compound  space group  theory  calculated band gap [eV]
SrAgSb  #194  HSE  0.44